First-principles data

Q: What does r2SCAN+U give for BaAcMnO4 [I4mm, tetragonal]?
A: The principal component of the electric field gradient at the barium site is -2.32 ×10²¹ V/m², the Ba quadrupolar asymmetry parameter η_Q is 0.00, the magnitude of the Ba quadrupole coupling constant is 13.2 MHz, the highest Ba NQR frequency is 6.62 MHz, the principal component of the electric field gradient at the manganese site is 0.62 ×10²¹ V/m² and the Mn quadrupolar asymmetry parameter η_Q is 0.00.